| formula | symmetry | case | theory | remark | formation enthalpy [eV] |
|---|---|---|---|---|---|
| minium (trilead tetraoxide) | - | V_Pb× (3-fold site), 28-atom cell, O-rich | PBEsol | - | 2.06 |
| Hf₃SSe₅ | P3m1, No. 156 | Se_S×, 36-atom cell, from the pure elements | PBE | doubtful: it includes the strain energy of another functional's geometry | 0.44 |
| Ge2SiC | P-4m2 | neutral C-on-Si antisite, 32-atom cell, from the pure elements | PBEsol | - | 0.59 |
| Sn3Ge4Si5 | P3m1 | neutral Si-on-Ge antisite (site 2 of 4), 36-atom cell, from the pure elements | PET-OMat-S (machine-learned potential) | - | 0.11 |
| MgH₂MoO₅ | P-1, No. 2 | V_Mg×, 36-atom cell, from the pure elements | PBE | - | 8.22 |
| KFeSe₂ | C2/c, No. 15 | V_Se×, 32-atom cell, from the pure elements | PBE | doubtful: it includes the strain energy of another functional's geometry | 1.95 |
| 9R-zinc monosulfide | - | V_S× (site 1 of 3), 24-atom cell, S-rich | SevenNet-0 (machine-learned potential) | - | 3.98 |
| ordered Ge₀.₂₅Si₀.₇₅O₂ | Cmmm, No. 65 | V_Si× (site 1 of 2), 24-atom cell, from the pure elements | SevenNet-l3i5 (machine-learned potential) | - | 14.35 |
| PtPdSe₂S₂ | P2₁/c, No. 14 | Se_Pd×, 24-atom cell, from the pure elements | rev-vdW-DF2 | - | 1.59 |
| Be₅Pd | Cm, No. 8 | Cᵢ×, under -0.5% of biaxial strain in the (110) plane, 36-atom cell, Pd-rich | PBE | - | 3.26 |
| TiNbAlC | P-6m2 | neutral Ti vacancy, under +0.5% of biaxial strain in the (0001) plane, 32-atom cell, from the pure elements | PBEsol | - | 5.18 |
| ScGaAl2N4 | Cm | neutral Ga-on-Sc antisite, 32-atom cell, from the pure elements | PET-OMAD-S (machine-learned potential) | - | 1.93 |
| YLuSe₂F₂ | R-3m, No. 166 | V_F×, 24-atom cell, from the pure elements | PET-MAD-S 1.6 (machine-learned potential) | - | 5.20 |
| ordered AlTe₀.₅Se₀.₅ | R3m, No. 160 | Te_Se×, 28-atom cell, from the pure elements | LDA | doubtful: it includes the strain energy of another functional's geometry | 0.64 |
| Ge₃Si₁₁ | Cm, No. 8 | V_Si× (site 10 of 11), 56-atom cell, Ge-rich | RPBE | doubtful: it includes the strain energy of another functional's geometry | 3.22 |
| ordered Hf₀.₂₅Zr₀.₅Ti₀.₂₅O₂ | I-42m, No. 121 | V_O× (4-fold site), 24-atom cell, from the pure elements | MACE-MPA-0 (machine-learned potential) | - | 5.28 |
| fluorite-type Al₂Cu | - | V_Al×, 48-atom cell, Cu-rich | r2SCAN | - | 2.05 |
| ordered Hf₀.₅Ti₀.₅Ga₂ | I-4m2, No. 119 | V_Ti×, 24-atom cell, from the pure elements | PBEsol | - | 1.91 |
| ordered W₀.₅Mo₀.₅Te₂ | P-6m2, No. 187 | V_W×, 24-atom cell, from the pure elements | PET-OMat-S (machine-learned potential) | doubtful: it includes the strain energy of another functional's geometry | 2.04 |
| GeBi2Sb2Te7 | P-3m1 | neutral Te vacancy (next to 6 Bi), 36-atom cell, from the pure elements | rev-vdW-DF2 | doubtful | 1.99 |
| ordered AlP₀.₅As₀.₅ | P3m1, No. 156 | P_Al× (site 3 of 6), 48-atom cell, from the pure elements | PBEsol | - | 2.43 |
| FeB-type titanium monosilicide | - | V_Ti×, 32-atom cell, Ti-rich | LDA | doubtful: it includes the strain energy of another functional's geometry | 3.63 |
| Ge₆Si | C2/m, No. 12 | V_Ge× (site 5 of 6), 42-atom cell, Si-rich | PET-OMat-S (machine-learned potential) | - | 2.41 |
| BaMg₄La | F-43m, No. 216 | Laᵢ×, 24-atom cell, from the pure elements | PET-MAD-S 1.6 (machine-learned potential) | - | 1.97 |